{"formula": "orthorhombic RuRhAl12", "sg": "Amm2", "case": "neutral interstitial N, supercell size: 28 atoms, reference: pure elements", "xc": "DFT (LDA)", "remark": "doubtful: it includes the strain energy of another functional's geometry", "ΔEf [eV]": -2.23}
{"formula": "orthorhombic Mg3Ga2Al", "sg": "Ibam", "xc": "DFT-PBEsol", "frequency of the lowest Γ-point optical mode (negative values denote imaginary frequencies) [cm^-1]": 78.34}